DFT results

compound  case  functional  remark  initial-state ΔBE(Ga 1s) vs. the Ga mean in the defect-free film [eV]  initial-state Ga 1s core-level binding energy shift relative to the same atom in the defect-free structure [eV]
amorphous In-Ga-Zn-O (In:Ga:Zn = 1:1:2)  Ga atom (bonded to 4 O; 3.00 Å from the defect) at interstitial H (charge -1; as H on metal; nearest metals Zn at 1.6 Å, In at 1.9 Å, Ga at 2.5 Å, Ga at 3.0 Å and Ga at 3.4 Å)  r²SCAN  not checked against measurements; a learned potential made the glass; usually not the lowest form at this charge; includes a lasting rearrangement of the glass; without the cell's charged background, about 0.2 eV higher per unit of positive charge; with the core hole its sign may differ  -0.26  -0.09
amorphous In-Ga oxide (In:Ga = 1:5)  Ga atom (bonded to 4 O; 3.98 Å from the defect) at an O vacancy (charge +2; the missing O was bonded to 3 Ga; nearest metals Ga at 2.2 Å, Ga at 2.6 Å, Ga at 2.9 Å, Ga at 3.1 Å and Ga at 3.1 Å)  r²SCAN  not checked against measurements; a learned potential made the glass; without the cell's charged background, about 0.2 eV higher per unit of positive charge; with the core hole its sign may differ  0.25  0.10
amorphous Ga-Zn oxide (Ga:Zn = 1:5)  Ga atom (neighbours O at 1.81, 1.86, 1.91, 2.07 and 2.15 Å; nearest metal Ga at 2.79 Å; 2.67 Å from the defect) at interstitial H (charge +1; as a hydroxyl; nearest metals Zn at 2.5 Å, Zn at 2.5 Å, Ga at 2.7 Å, Zn at 2.9 Å and Zn at 3.3 Å)  r²SCAN  not checked against measurements; a learned potential made the glass; without the cell's charged background, about 0.2 eV higher per unit of positive charge; with the core hole its sign may differ  0.60  0.51
amorphous In-Ga-Zn oxide (In:Ga:Zn = 2:3:1)  Ga atom (bonded to 4 O; 3.39 Å from the defect) at interstitial H (charge -1; as H on metal; nearest metals Zn at 1.6 Å, Zn at 1.8 Å, In at 2.6 Å, Ga at 3.1 Å and Ga at 3.4 Å)  r²SCAN  not checked against measurements; a learned potential made the glass; usually not the lowest form at this charge; includes a lasting rearrangement of the glass; without the cell's charged background, about 0.2 eV higher per unit of positive charge; with the core hole its sign may differ  0.05  -0.13
amorphous In-Ga-Zn-O (In:Ga:Zn = 1:3:6)  Ga atom (bonded to 4 O; 2.56 Å from the defect) at interstitial H (charge +1; as a hydroxyl; nearest metals Zn at 2.3 Å, Ga at 2.5 Å, Ga at 2.6 Å, Zn at 2.7 Å and Ga at 3.1 Å)  r²SCAN  not checked against measurements; a learned potential made the glass; without the cell's charged background, about 0.2 eV higher per unit of positive charge; with the core hole its sign may differ  0.33  0.04
amorphous In-Ga mixed oxide with a molar In-to-Ga ratio of 2:1  Ga atom (bonded to 4 O; to 5 O without the defect; 2.42 Å from the defect) at interstitial H (charge -1; as a hydroxyl; nearest metals Ga at 2.4 Å, In at 2.5 Å, In at 2.7 Å, In at 2.7 Å and In at 2.8 Å)  r²SCAN  not checked against measurements; a learned potential made the glass; metals trap two of the electrons, and in HSE06 such forms are almost never as stable as charge +1; without the cell's charged background, about 0.2 eV higher per unit of positive charge; with the core hole its sign may differ  0.25  0.15
amorphous Ga-Zn oxide (Ga:Zn = 2:1)  Ga atom (bonded to 4 O; 2.54 Å from the defect) at interstitial H (charge -1; as a hydroxyl; nearest metals Ga at 2.3 Å, Zn at 2.4 Å, Ga at 2.5 Å, Ga at 2.5 Å and Zn at 2.7 Å)  r²SCAN  not checked against measurements; a learned potential made the glass; metals trap two of the electrons; includes a lasting rearrangement of the glass; without the cell's charged background, about 0.2 eV higher per unit of positive charge; with the core hole its sign may differ  0.20  0.31
amorphous In-Ga mixed oxide with a molar In-to-Ga ratio of 3:1  Ga atom (bonded to 4 O; 3.64 Å from the defect) at an O vacancy (charge +2; the missing O was bonded to 3 In; nearest metals In at 2.2 Å, In at 2.3 Å, In at 2.4 Å, Ga at 3.6 Å and Ga at 3.8 Å)  r²SCAN  not checked against measurements; a learned potential made the glass; includes a lasting rearrangement of the glass; without the cell's charged background, about 0.2 eV higher per unit of positive charge; with the core hole its sign may differ  -0.18  0.12
amorphous In-Ga mixed oxide with a molar In-to-Ga ratio of 1:1  Ga atom (bonded to 4 O; 2.77 Å from the defect) at an O vacancy holding one H (charge +1; as H on metal; the missing O was bonded to 1 In and 2 Ga; nearest metals Ga at 1.9 Å, In at 2.2 Å, Ga at 2.4 Å, Ga at 2.9 Å and Ga at 3.5 Å)  r²SCAN  not checked against measurements; a learned potential made the glass; without the cell's charged background, about 0.2 eV higher per unit of positive charge; with the core hole its sign may differ  0.43  0.15
amorphous Ga-Zn mixed oxide with a molar Ga-to-Zn ratio of 5:1  Ga atom (bonded to 4 O; to 5 O without the defect; 1.98 Å from the defect) at an O vacancy (charge +2; the missing O was bonded to 4 Ga; nearest metals Ga at 2.0 Å, Ga at 2.1 Å, Ga at 2.3 Å, Ga at 2.4 Å and Ga at 3.6 Å)  r²SCAN  not checked against measurements; a learned potential made the glass; without the cell's charged background, about 0.2 eV higher per unit of positive charge; with the core hole its sign may differ  0.28  0.43
low-density a-InGaZnO4 (ρ = 5.53 g/cm³)  Ga atom (bonded to 4 O; 3.54 Å from the defect) at an O vacancy with one H 2.6 Å away (charge -1; as H on metal; the missing O was bonded to 2 In and 1 Zn; the metals nearest to the vacant site are In at 1.5 Å, In at 1.9 Å, Zn at 3.3 Å, Zn at 3.4 Å and Zn at 3.5 Å)  r²SCAN  not checked against measurements; a learned potential made the glass; the structure isn't a minimum in HSE06; metals trap two of the electrons, and in HSE06 such forms are almost never as stable as charge +1; without the cell's charged background, about 0.2 eV higher per unit of positive charge; with the core hole its sign may differ  -0.36  0.12
amorphous In-Ga-Zn-O (In:Ga:Zn = 3:1:1)  Ga atom (with a share of the trapped electrons; neighbours O at 1.92, 1.94 and 2.04 Å; nearest metal In at 2.76 Å; 1.43 Å from the defect) at an O vacancy with one H 2.8 Å away (charge -1; as H on metal; the missing O was bonded to 3 In and 1 Ga; the metals nearest to the vacant site are Ga at 1.4 Å, In at 2.0 Å, In at 2.5 Å, In at 3.6 Å and Ga at 3.9 Å)  r²SCAN  not checked against measurements; a learned potential made the glass; metals trap two of the electrons, and in HSE06 such forms are almost never as stable as charge +1; without the cell's charged background, about 0.2 eV higher per unit of positive charge; with the core hole its sign may differ  0.54  0.03
non-crystalline Ga2O3  Ga atom (bonded to 5 O; 2.50 Å from the defect) at an O vacancy with one H 3.0 Å away (charge -1; as H on metal; the missing O was bonded to 3 Ga; the metals nearest to the vacant site are Ga at 1.0 Å, Ga at 1.8 Å, Ga at 2.5 Å, Ga at 3.0 Å and Ga at 3.2 Å)  r²SCAN  not checked against measurements; a learned potential made the glass; metals trap two of the electrons; includes a lasting rearrangement of the glass; without the cell's charged background, about 0.2 eV higher per unit of positive charge; with the core hole its sign may differ  -0.47  -0.34
amorphous In-Ga-Zn-O (In:Ga:Zn = 1:2:1)  Ga atom (bonded to 4 O; 2.88 Å from the defect) at an O vacancy (charge +2; the missing O was bonded to 2 Ga and 1 Zn; nearest metals Ga at 2.5 Å, Zn at 2.7 Å, Ga at 2.7 Å, Ga at 2.9 Å and Ga at 3.1 Å)  r²SCAN  not checked against measurements; a learned potential made the glass; without the cell's charged background, about 0.2 eV higher per unit of positive charge; with the core hole its sign may differ  0.19  0.12
amorphous In-Ga-Zn oxide (In:Ga:Zn = 4:1:1)  Ga atom (bonded to 5 O; 2.38 Å from the defect) at an O vacancy holding two H (charge +2; as one H on metal and a hydroxyl; the missing O was bonded to 3 In; nearest metals In at 2.1 Å, In at 2.1 Å, In at 2.2 Å, In at 3.0 Å and In at 3.5 Å)  r²SCAN  not checked against measurements; a learned potential made the glass; the structure isn't a minimum in HSE06; without the cell's charged background, about 0.2 eV higher per unit of positive charge; with the core hole its sign may differ  0.60  0.38
amorphous In-Ga-Zn-O (In:Ga:Zn = 1:4:1)  Ga atom (bonded to 4 O; to 6 O without the defect; 3.99 Å from the defect) at interstitial H (charge -1; as a hydroxyl; nearest metals Ga at 2.5 Å, In at 2.7 Å, In at 2.8 Å, In at 3.2 Å and Ga at 3.2 Å)  r²SCAN  not checked against measurements; a learned potential made the glass; metals trap two of the electrons, and in HSE06 such forms are almost never as stable as charge +1; without the cell's charged background, about 0.2 eV higher per unit of positive charge; with the core hole its sign may differ  0.25  0.26
amorphous In-Ga-Zn-O (In:Ga:Zn = 4:2:3)  Ga atom (bonded to 4 O; 3.39 Å from the defect) at interstitial H (charge -1; as a hydroxyl; nearest metals Zn at 2.4 Å, In at 2.7 Å, In at 2.8 Å, In at 2.8 Å and Ga at 3.4 Å)  r²SCAN  not checked against measurements; a learned potential made the glass; it may ionize in a larger cell; metals trap two of the electrons, and in HSE06 such forms are almost never as stable as charge +1; includes a lasting rearrangement of the glass; without the cell's charged background, about 0.2 eV higher per unit of positive charge; with the core hole its sign may differ  0.19  0.02
amorphous Ga-Zn oxide (Ga:Zn = 1:1)  Ga atom (bonded to 4 O; 3.83 Å from the defect) at an O vacancy (charge 0; the missing O was bonded to 2 Ga and 2 Zn; nearest metals Ga at 1.2 Å, Ga at 1.6 Å, Zn at 2.4 Å, Zn at 2.4 Å and Zn at 3.4 Å)  r²SCAN  not checked against measurements; a learned potential made the glass; with the core hole its sign may differ  0.34  -0.07
amorphous In-Ga mixed oxide with a molar In-to-Ga ratio of 1:2  Ga atom (bonded to 4 O; to 5 O without the defect; 3.63 Å from the defect) at interstitial H (charge +1; as a hydroxyl; nearest metals Ga at 2.2 Å, Ga at 2.4 Å, Ga at 2.5 Å, In at 2.9 Å and Ga at 3.3 Å)  r²SCAN  not checked against measurements; a learned potential made the glass; without the cell's charged background, about 0.2 eV higher per unit of positive charge; with the core hole its sign may differ  0.29  0.11
amorphous In-Ga-Zn-O (In:Ga:Zn = 2:1:2)  Ga atom (bonded to 4 O; 2.91 Å from the defect) at interstitial H (charge +1; as a hydroxyl; nearest metals Ga at 2.4 Å, Zn at 2.4 Å, Ga at 2.9 Å, Zn at 3.0 Å and In at 3.3 Å)  r²SCAN  not checked against measurements; a learned potential made the glass; without the cell's charged background, about 0.2 eV higher per unit of positive charge; with the core hole its sign may differ  0.14  0.05